DFT results

BEEF-vdW gives a Pd(Cu) center (site 3 of 3) in Sr2Cu4Ga3Sn (space group P-4m2) (25% Pd) a density of electronic states g(E) within roughly 0.4 eV on either side of the Fermi level of 0.473 states/eV per atom.

EAM (force field) gives the (111) facet of L12 Fe3Ni (4.0 Å film) a surface energy of 1.40 J/m^2.

r2SCAN+rVV10 predicts that YFe2O4 (space group C2/m) has a largest atomic spin magnetic moment of 3.670 Bohr magnetons.

r2SCAN+D3(BJ) predicts that a freestanding sheet of NbPdTe2 (space group P2_1/c) (2 layers) has a workfunction of 4.63 eV.

HSE12s gives the (10-10) facet of Mo3Co3Al2 (space group R32) (10.0 Å film) a computed band gap of 0.00 eV.

vdW-DF-cx gives a Mo(Zr) center (site 3 of 3) in HfZr3C2N2 (space group Pmm2) (1 in 12) a density of electronic states g(E) within roughly 0.4 eV on either side of the Fermi level of 0.267 states/eV per atom.

HSE06 hybrid DFT gives a V(Si)^{0} center (site 1 of 3) in Ti13Si3 (space group Pmm2) (32-atom cell, Si-rich) (remark: doubtful: it includes the strain energy of another functional's geometry) a formation enthalpy of 4.27 eV.

DFT (PBEsol) gives a Sn(Ga) center in a sheet of Ni3GaTe2 (25% Sn) a workfunction of 4.27 eV.

TM gives a Cu(i)^{0} center in InGa6P2As5 (space group Imm2) (28-atom cell, from the pure elements) (remark: doubtful: it includes the strain energy of another functional's geometry) a formation enthalpy of 1.85 eV.

HSE06 hybrid DFT gives YScPd (space group P31m) a density of electronic states g(E) within roughly 0.4 eV on either side of the Fermi level of 0.815 states/eV per atom.

DFT (PBEsol) gives MnAlSi (space group Pnma) a B0 of 186 GPa.

DFT (PBEsol) predicts that RbAuS2 (space group P4/mbm) has an atomic volume of 26.2 Å^3/atom.

HISS predicts that a freestanding sheet of ScSeCl (space group Pmmn) (3 layers) has a valence band maximum below the vacuum level of 6.95 eV.

r2SCAN meta-GGA predicts that an As(Te) center in BeCu2SnTe4 (space group I-4) (1 in 16) has a substitution energy of 0.59 eV.

HSEsol gives the (10-10) facet of MgY4Zn2Al (space group R-3m) (4.4 Å film) a computed band gap of 0.00 eV.

DFT (PBEsol) predicts that the (11-20) facet of Mg4IrRhGe2 (space group P-6m2) (6.4 Å film) has a workfunction of 4.12 eV.